1. uncovered hexagonal La2O3(0001), band of the Hf-Cl stretch of Cl bonded to Hf and La (one mode per cell) at the reacting site after the step HfCl4 → HfCl3* + Cl*, cell covering 1.2 square nanometres: rev-vdW-DF2 (remark: such values missed their lab check in r2SCAN+rVV10; other bonds also changed, which the equation doesn't show; the product may have lower forms) band position (harmonic approximation) 302 cm-1
2. hydroxylated α-cristobalite SiO2(101) (single silanols, 4.9 OH/nm²), band of the Si-O stretch of OH bonded to Hf and Si (one mode per cell) at the reacting site before the step O-HfCl3* + H2S → O-HfCl2(SH)* + HCl (earlier: HfCl4 binds at O-H and loses Cl as HCl), cell covering 1.6 square nanometres: DFT (PBEsol) (remark: such values missed their lab check in r2SCAN+rVV10; less sure, as it couples to atoms that were held) band position (harmonic approximation) 809 cm-1
3. 4H-silicon carbide, Si-site P complexed with the Si vacancy (P_Si–V_Si), 4H polytype, charge -3, Cs symmetry, local vibrational mode: the 2nd highest of 3 found about its light atoms, mostly of atoms other than the defect's P, in a phonon gap: PBEsol at r2SCAN's lattice (remark: its lab check passed, but had no case like this; the defect has a further local mode, which wasn't calculated) harmonic wavenumber ν̃ 699 cm-1
4. zinc-blende ZnS(110), with one H2S for each top Zn, a third of them split into SH and H, band of the S-H stretch of weakly hydrogen-bonded SH2 bonded to Zn (the higher in wavenumber of 2 such; one mode per cell) at the reacting site before the step S-H* + HfCl4 → S-HfCl3* + HCl, 1.2 nm² cell: r2SCAN+rVV10 band position (harmonic approximation) 2401 cm-1, harmonic frequency of the deuterated isotopologue (D replacing H) 1725 cm-1
5. pristine W(110), band of the C-C stretch of CH bonded to two C and W (the 2nd highest in wavenumber of 3 such; one mode per cell) at the reacting site after the step aniline → NHPh* + H* (aniline dissociates at a bond to H), cell covering 1.1 square nanometres: DFT (PBEsol) (remark: such values missed their lab check in r2SCAN+rVV10; the product may have lower forms) band position (harmonic approximation) 1273 cm-1
6. Si3N4 (amorphous, surface NH2: 4.3 nm⁻², surface NH: 4.3 nm⁻²), band of the antisymmetric N-H stretch of NH2 bonded to Si (the lower in wavenumber of 2 such; one mode per cell) at the reacting site before the step N-H* + Hf(NMe2)4 → N-Hf(NMe2)3* + HNMe2, cell covering 1.2 square nanometres: rev-vdW-DF2 (remark: such values missed their lab check in r2SCAN+rVV10; one small patch, and a learned potential made the glass) band position (harmonic approximation) 3464 cm-1
7. pristine Rh(111), band of the scissor of NH2 bonded to two Rh (2 modes per cell) at the reacting site after the step N2H4 → NH2* + NH2* (N2H4 dissociates at its N-N bond), cell covering 1.0 square nanometres: DFT (PBEsol) (remark: such values missed their lab check in r2SCAN+rVV10; the product may have lower forms) intensity-weighted average harmonic wavenumber 1444 cm-1
8. Mo(110), with half a layer of O in threefold hollows (2×1), band of the in-plane vibration of H bonded to three Mo (the lower in wavenumber of 2 such; one mode per cell) at the reacting site after the step NH3 → NH2* + H* (NH3 dissociates at a bond to H), 1.1 nm² cell: DFT (PBEsol) (remark: such values missed their lab check in r2SCAN+rVV10; the product may have lower forms) band position (harmonic approximation) 767 cm-1
9. wurtzite gallium nitride (P63mc), N-site S complexed with the N vacancy (S_N–V_N), charge +1, C1 symmetry, local vibrational mode: the 3rd highest of 3, in a phonon gap: RPBE at r2SCAN's lattice (remark: its lab check passed, but had no case like this) harmonic wavenumber ν̃ 364 cm-1
10. amorphous InGaZnO4 with a surface OH density of 6.9 nm⁻², band of the Si-O stretch of O bonded to Ga and Si (one mode per cell) at the reacting site after the step O-SiH2(NHtBu)* + H2O → O-SiH2(OH)* + tBuNH2 (earlier: SiH2(NHtBu)2 binds at O-H and loses NHtBu as tBuNH2), cell covering 1.2 square nanometres: rev-vdW-DF2 (remark: such values missed their lab check in r2SCAN+rVV10; one small patch, and a learned potential made the glass; the product may have lower forms) band position (harmonic approximation) 978 cm-1
11. pristine Ir(111), band of the skeletal bend at C bonded to three C and Pt (mixed with the skeletal bend at Ir bonded to C and 9 Ir; skeletal bend at CH bonded to two C, Ir and Pt; the highest in wavenumber of 3 such; one mode per cell) at the reacting site after the step Pt(MeCp)Me3 → C9H15Pt* + H* (Pt(MeCp)Me3 dissociates at a C-H bond of the ring's methyl), cell covering 1.0 square nanometres: DFT (PBEsol) (remark: such values missed their lab check in r2SCAN+rVV10; the product may have lower forms) band position (harmonic approximation) 623 cm-1
12. zinc-blende InP (F-43m), Se on P's site next to interstitial H, charge 0, C3v symmetry, further mode above the host's phonon bands: the 2nd highest of 3, largest on a P with 4 In and 1 H as neighbours: DFT (r2SCAN) harmonic wavenumber ν̃ 354 cm-1
13. CuAu-I ordered In0.5Ga0.5As, Ga-site Be complexed with As-site Te (Be_Ga–Te_As), In and Ga in alternate (001) planes (the real alloy is mostly random), charge 0, Cs symmetry, local vibrational mode: the 2nd highest of 3: RPBE at r2SCAN's lattice harmonic wavenumber for a supercell of 64 lattice sites with single-k-point sampling 473 cm-1
14. cubic gallium arsenide, As-site Si complexed with the Ga vacancy (Si_As–V_Ga), charge -2, C3v symmetry, local vibrational mode: the only one, 2-fold degenerate: RPBE at r2SCAN's lattice harmonic wavenumber for a supercell of 64 lattice sites with single-k-point sampling 346 cm-1
15. hafnia (Pca21), Hf-site Ti complexed with a H interstitial defect (Ti_Hf–H_i), charge +1, C1 symmetry, local vibrational mode: the 3rd highest of 3, a bend or wag of H across its bond to O: HSE06 at r2SCAN's lattice harmonic wavenumber ν̃ 872 cm-1
16. zinc blende gallium phosphide (F-43m), P-site O complexed with the Ga vacancy (O_P–V_Ga), charge -2, C3v symmetry, local vibrational mode: the highest of 2, 2-fold degenerate: HSE06 at r2SCAN's lattice (remark: the cell may be too small) harmonic wavenumber for a supercell of 64 lattice sites with single-k-point sampling 442 cm-1
17. pristine Ru(0001), band of the rock of CH3 bonded to C (mixed with the antisymmetric N-C stretch of CH bonded to two C and N; the highest in wavenumber of 5 such; 2 modes per cell) at the reacting site after the step SiH3(NiPr2) → SiH3* + NiPr2*, cell covering 1.0 square nanometres: r2SCAN+rVV10 (remark: such values missed their lab check in r2SCAN+rVV10; the product may have lower forms) intensity-weighted average harmonic wavenumber 1172 cm-1
18. clean, 2×1-reconstructed (001) face of silicon, band of the rock of CH3 bonded to Ge (mixed with the scissor of GeH2 bonded to C and Si; the lower in wavenumber of 2 such; one mode per cell) at the reacting site after the step GeH3CH3(g) → GeH2CH3* + H* (at the two atoms of one dimer (bare Si and bare Si)), cell covering 2.4 square nanometres: r2SCAN+rVV10 (remark: the product may have lower forms) band position (harmonic approximation) 821 cm-1
19. MgO (Fm-3m), B on Mg's site next to Sc on Mg's site, charge 0, C1 symmetry, local vibrational mode: the highest of 2: RPBE at r2SCAN's lattice (remark: its lab check passed, but had no case like this) harmonic wavenumber ν̃ 829 cm-1
20. hydroxylated (0001) surface of α-Al2O3 at a bridging OH coverage of 15.3 nm⁻², loss peak (mostly the umbrella of CH3 bonded to Si) in the infrared difference spectrum (after less before, reacting groups only, field normal to the surface, 20 cm-1 line width) of the step O-SiMe3* + AlMe3 → O-AlMe2* + SiMe4 (earlier: SiMe3(NMe2) binds at O-H and loses NMe2 as HNMe2), cell covering 1.4 square nanometres: r2SCAN+rVV10 (remark: such values missed their lab check in r2SCAN+rVV10; the product may have lower forms) band position (harmonic approximation) 1249 cm-1
21. zinc blende aluminum arsenide (F-43m), Al-site Be complexed with As-site O (Be_Al–O_As), charge 0, C3v symmetry, local vibrational mode: the 3rd highest of 7: DFT (r2SCAN) (remark: may lie within the host's longitudinal optical band) harmonic wavenumber ν̃ 415 cm-1, harmonic wavenumber for a supercell of 64 lattice sites with single-k-point sampling 415 cm-1, harmonic LVM frequency with the defect's ¹⁶O replaced by ¹⁸O 411 cm-1